DFT results

## TS3 structure on the aqueous-phase pathway for Si–Ge scission of Si(SiH$_{3}$)$_{2}$(OH)-GeH$_{3}$ (a molecular model of SiGe) by the HF$_{2}$⁻ anion, 3 further explicit waters, etchant at 1 mol/L, associative path; at this point: H transfer
B3LYP-D4/C-PCM results
Si–Ge_LG distance (LG: leaving group): 4.159 Å
magnitude of the imaginary wavenumber: 817 cm^-1

## first transition state in the aqueous cleavage of the Si-Ge bond of SiH2(GeH3)-GeH3 (a cluster model of SiGe) by HO2⁻ (keeping its O-O bond), 3 further explicit waters, etchant at 1 mol/L, associative path; at this point: Si-O forms
B3LYP-D4/C-PCM results
Si–Ge_LG distance (LG: leaving group): 2.395 Å
magnitude of the imaginary wavenumber: 80 cm^-1
interatomic distance r(Si-O) for the developing bond: 2.286 Å
angle between the forming bond and the leaving-group bond: 81 °

## aqueous-phase SiH(OH)$_{2}$-GeH$_{3}$, prior to attack on the bond marked by the dash
B3LYP-D4/C-PCM results
Si–Ge_LG distance (LG: leaving group): 2.392 Å

## second transition state for cleavage of the Si–Ge bond in the SiGe cluster model SiHF$_{2}$-GeH$_{3}$ by OH⁻ in water, 3 further explicit waters, etchant at 1 mol/L, associative path; at this point: Si-Ge breaks
B3LYP-D4/C-PCM results
Si–Ge_LG distance (LG: leaving group): 3.262 Å
magnitude of the imaginary wavenumber: 60 cm^-1

## third intermediate in the aqueous cleavage of the Si-Ge bond of Si(GeH3)2(OH)-GeH3 (a cluster model of SiGe) by water, 3 further explicit waters, in pure water, associative path; at this point: with the bond broken and a new group on the center
B3LYP-D4/C-PCM results
Si–Ge_LG distance (LG: leaving group): 4.552 Å

## second transition state in the aqueous oxidation of the Si-Ge bond of Si(GeH3)(OH)2-GeH3 (a cluster model of SiGe) by peracetic acid, 3 further explicit waters, etchant at 1 mol/L, multistep oxidation; at this point: Ge-O forms, Si-Ge breaks and O-O breaks
B3LYP-D4/C-PCM results
Si–Ge_LG distance (LG: leaving group): 2.471 Å
magnitude of the imaginary wavenumber: 202 cm^-1

## first Si-Ge hydrolysis transition state (SiGe cluster model SiH(GeH$_{3}$)F-GeH$_{3}$, aqueous), 3 further explicit waters, in pure water, associative path; at this point: Si-O forms and 2 H transfers
B3LYP-D4/C-PCM results
Si–Ge_LG distance (LG: leaving group): 2.402 Å
magnitude of the imaginary wavenumber: 400 cm^-1
interatomic distance r(Si-O) for the developing bond: 1.886 Å
angle between the forming bond and the leaving-group bond: 90 °

## the second transition state in the aqueous oxidation of the Si-Ge bond of SiH2(OH)-Ge(GeH3)3 (a cluster model of SiGe) by HO2⁻, 3 further explicit waters, etchant at 1 mol/L, multistep oxidation; at this point: Ge-O forms, Si-Ge breaks, O-O breaks and H transfer
B3LYP-D4/C-PCM results
Si–Ge_LG distance (LG: leaving group): 2.636 Å
magnitude of the imaginary wavenumber: 387 cm^-1

## first intermediate in the aqueous cleavage of the Si-Ge bond of Si(OSiH3)(GeH3)2-GeH3 (a cluster model of SiGe under its native oxide) by HF2⁻, 3 further explicit waters, etchant at 1 mol/L, associative path; at this point: adduct
B3LYP-D4/C-PCM results
Si–Ge_LG distance (LG: leaving group): 2.400 Å
interatomic distance between Si and F in the new bond: 1.975 Å
bond angle between the newly attached and departing groups: 85 °

## the first intermediate in the aqueous cleavage of the Si-Ge bond of SiH2(OH)-Ge(SiH3)3 (a cluster model of SiGe) by F⁻, 3 further explicit waters, etchant at 1 mol/L, associative path; at this point: adduct
B3LYP-D4/C-PCM results
Si–Ge_LG distance (LG: leaving group): 2.599 Å
interatomic distance between Si and F in the new bond: 1.768 Å
bond angle between the newly attached and departing groups: 178 °

## the second transition state in the aqueous cleavage of the Si-Ge bond of SiH(OH)2-GeH3 (a cluster model of SiGe) by HF2⁻, 3 further explicit waters, etchant at 1 mol/L, associative path; at this point: Si-Ge breaks
B3LYP-D4/C-PCM results
Si–Ge_LG distance (LG: leaving group): 3.047 Å
magnitude of the imaginary wavenumber: 108 cm^-1

## first transition state in the aqueous oxidation of the Si-Ge bond of SiH(OH)2-GeH3 (a cluster model of SiGe) by H2O2, 3 further explicit waters, etchant at 1 mol/L, multistep oxidation; at this point: Si-O forms and H transfer
B3LYP-D4/C-PCM results
Si–Ge_LG distance (LG: leaving group): 2.406 Å
magnitude of the imaginary wavenumber: 445 cm^-1
interatomic distance r(Si-O) for the developing bond: 1.967 Å
angle between the forming bond and the leaving-group bond: 89 °

## transition state in the aqueous cleavage of the Si-Ge bond of SiH2(GeH3)-GeH3 (a cluster model of SiGe) by acid hydrolysis with H3O⁺, 3 further explicit waters, etchant at 1 mol/L, direct path with no adduct; at this point: Si-O forms, Si-Ge breaks and 2 H transfers
B3LYP-D4/C-PCM results
Si–Ge_LG distance (LG: leaving group): 3.060 Å
magnitude of the imaginary wavenumber: 434 cm^-1
interatomic distance r(Si-O) for the developing bond: 1.778 Å
angle between the forming bond and the leaving-group bond: 173 °

## second transition state in the aqueous oxidation of the Si-Ge bond of Si(GeH3)2F-GeH3 (a cluster model of SiGe) by peracetic acid, 3 further explicit waters, etchant at 1 mol/L, multistep oxidation; at this point: Ge-O forms, Si-Ge breaks, O-O breaks and 2 H transfers
B3LYP-D4/C-PCM results
Si–Ge_LG distance (LG: leaving group): 2.504 Å
magnitude of the imaginary wavenumber: 491 cm^-1

## TS3 structure on the aqueous-phase pathway for Si–Ge scission of SiH$_{2}$(OH)-GeH$_{3}$ (a molecular model of SiGe) by the HF$_{2}$⁻ anion, 3 further explicit waters, etchant at 1 mol/L, associative path; at this point: H transfer
B3LYP-D4/C-PCM results
Si–Ge_LG distance (LG: leaving group): 7.486 Å
magnitude of the imaginary wavenumber: 790 cm^-1

## first transition state (TS1) for OH⁻ attack on SiH(OH)$_{2}$-GeH$_{3}$ (a cluster representing SiGe) leading to Si–Ge bond rupture in water, 3 further explicit waters, etchant at 1 mol/L, associative path; at this point: Si-O forms
B3LYP-D4/C-PCM results
Si–Ge_LG distance (LG: leaving group): 2.392 Å
magnitude of the imaginary wavenumber: 185 cm^-1
interatomic distance r(Si-O) for the developing bond: 2.363 Å
angle between the forming bond and the leaving-group bond: 80 °

## the first intermediate in the aqueous cleavage of the Si-Ge bond of SiH2(GeH3)-GeH3 (a cluster model of SiGe) by HF2⁻ with NH4⁺, 3 further explicit waters, etchant at 1 mol/L, its parts already together, associative path; at this point: adduct
B3LYP-D4/C-PCM results
Si–Ge_LG distance (LG: leaving group): 2.396 Å
interatomic distance between Si and F in the new bond: 1.858 Å
bond angle between the newly attached and departing groups: 91 °

## TS3 structure on the aqueous-phase pathway for Si–Ge scission of Si(GeH$_{3}$)$_{3}$-GeH$_{3}$ (a molecular model of SiGe) by the OH⁻ anion, 3 further explicit waters, etchant at 1 mol/L, associative path; at this point: H transfer
B3LYP-D4/C-PCM results
Si–Ge_LG distance (LG: leaving group): 4.085 Å
magnitude of the imaginary wavenumber: 1365 cm^-1

## the first transition state in the aqueous oxidation of the Si-Ge bond of Si(GeH3)(OH)2-GeH3 (a cluster model of SiGe) by H2O2 with H3O⁺, 3 further explicit waters, etchant at 1 mol/L, its parts already together, multistep oxidation; at this point: Si-O forms and 2 H transfers
B3LYP-D4/C-PCM results
Si–Ge_LG distance (LG: leaving group): 2.399 Å
magnitude of the imaginary wavenumber: 231 cm^-1
interatomic distance r(Si-O) for the developing bond: 2.283 Å
angle between the forming bond and the leaving-group bond: 83 °

## transition state of the first step in aqueous-phase Si-Ge cleavage of the SiGe model compound SiH$_{2}$(OH)-Ge(GeH$_{3}$)$_{3}$ by F⁻, 3 further explicit waters, etchant at 1 mol/L, associative path; at this point: Si-F forms
B3LYP-D4/C-PCM results
Si–Ge_LG distance (LG: leaving group): 2.426 Å
magnitude of the imaginary wavenumber: 142 cm^-1
interatomic distance r(Si-F) for the developing bond: 2.258 Å
angle between the forming bond and the leaving-group bond: 177 °

## TS3 structure on the aqueous-phase pathway for Si–Ge scission of SiH$_{3}$-GeH$_{3}$ (a molecular model of SiGe) by the HF$_{2}$⁻ anion, 3 further explicit waters, etchant at 1 mol/L, associative path; at this point: 2 H transfers
B3LYP-D4/C-PCM results
Si–Ge_LG distance (LG: leaving group): 3.660 Å
magnitude of the imaginary wavenumber: 1296 cm^-1

## transition state of the first step in aqueous-phase Si-Ge cleavage of the SiGe model compound SiH(GeH$_{3}$)(OH)-GeH$_{3}$ by F⁻, 3 further explicit waters, etchant at 1 mol/L, associative path; at this point: Si-F forms
B3LYP-D4/C-PCM results
Si–Ge_LG distance (LG: leaving group): 2.439 Å
magnitude of the imaginary wavenumber: 122 cm^-1
interatomic distance r(Si-F) for the developing bond: 2.150 Å
angle between the forming bond and the leaving-group bond: 177 °

## intermediate in the aqueous oxidation of the Si-Ge bond of SiH(GeH3)F-GeH3 (a cluster model of SiGe) by peracetic acid, 3 further explicit waters, etchant at 1 mol/L, multistep oxidation; at this point: adduct
B3LYP-D4/C-PCM results
Si–Ge_LG distance (LG: leaving group): 2.406 Å
interatomic distance between Si and O in the new bond: 2.001 Å
bond angle between the newly attached and departing groups: 83 °

## first intermediate (INT1) of the SiH(OH)$_{2}$-GeH$_{3}$ + HF$_{2}$⁻ reaction in water (Si–Ge bond cleavage, cluster model of SiGe), 3 further explicit waters, etchant at 1 mol/L, associative path; at this point: adduct
B3LYP-D4/C-PCM results
Si–Ge_LG distance (LG: leaving group): 2.402 Å
interatomic distance between Si and F in the new bond: 1.790 Å
bond angle between the newly attached and departing groups: 89 °